sulfur–indium neutral-atom pair in isolation, lowest state found, a positive value means In is the positive end of the dipole / scalar-relativistic r2SCAN / electric dipole moment μ(r = 1.3 Å): 0.58 D / electric dipole moment μ(r = 1.4 Å): 0.86 D / electric dipole moment μ(r = 1.5 Å): 1.21 D / electric dipole moment μ(r = 1.6 Å): 1.61 D / electric dipole moment μ(r = 1.8 Å): 2.43 D / electric dipole moment μ(r = 2 Å): 3.20 D
gaseous Pt(CO)2(NH3), name: amminedicarbonylplatinum / ωB97M-V without VV10//ωB97X-D3(BJ) / μ$_{tot}$: 5.70 D
gaseous MoH2Br4 / ωB97X-D3(BJ) / μ$_{tot}$: 0.30 D
gaseous BF3(NCMe), name: (acetonitrile)trifluoroboron / ωB97M-V without VV10//ωB97X-D3(BJ) / μ$_{tot}$: 8.33 D
gaseous MoHCl3(PMe3)2 / PBE0-D3(BJ) / molecular dipole: 8.08 D / energy of the highest-lying occupied molecular orbital: -5.76 eV / calculated HOMO-LUMO energy gap: 3.47 eV / zero-point vibrational correction: 633.0 kJ/mol / S°_298: 641 J/(mol K) / harmonic vibrational frequency of the most intense IR band: 966 cm-1
gaseous TaH(OEt)4 / PBE0-D3(BJ) / molecular dipole: 0.85 D / energy of the highest-lying occupied molecular orbital: -7.20 eV / calculated HOMO-LUMO energy gap: 7.01 eV / zero-point vibrational correction: 758.9 kJ/mol / S°_298: 605 J/(mol K) / harmonic vibrational frequency of the most intense IR band: 1181 cm-1
gaseous MnBr(CO)2, name: bromodicarbonylmanganese / ωB97M-V without VV10//ωB97X-D3(BJ) / μ$_{tot}$: 4.17 D
gaseous TiH3, name: titanium trihydride / ωB97M-V without VV10//ωB97X-D3(BJ) / μ$_{tot}$: 0.54 D
gaseous Cr(PF3)3 / PBE0-D3(BJ) (remark: a ground state's spin is unsure) / molecular dipole: 1.69 D / energy of the highest-lying occupied molecular orbital: -5.49 eV / calculated HOMO-LUMO energy gap: 2.57 eV / zero-point vibrational correction: 79.9 kJ/mol / S°_298: 565 J/(mol K) / harmonic vibrational frequency of the most intense IR band: 838 cm-1
gaseous SbCl3(NHMe2) / PBE0-D3(BJ) / molecular dipole: 6.57 D / energy of the highest-lying occupied molecular orbital: -7.46 eV / calculated HOMO-LUMO energy gap: 5.84 eV / zero-point vibrational correction: 258.4 kJ/mol / S°_298: 453 J/(mol K) / harmonic vibrational frequency of the most intense IR band: 316 cm-1
gaseous InMe(OiPr), name: isopropoxo(methyl)indium / ωB97M-V without VV10//ωB97X-D3(BJ) / μ$_{tot}$: 1.38 D
gaseous GeMe3(StBu) / PBE0-D3(BJ) / molecular dipole: 1.77 D / energy of the highest-lying occupied molecular orbital: -6.34 eV / calculated HOMO-LUMO energy gap: 6.03 eV / zero-point vibrational correction: 614.5 kJ/mol / S°_298: 503 J/(mol K) / harmonic vibrational frequency of the most intense IR band: 843 cm-1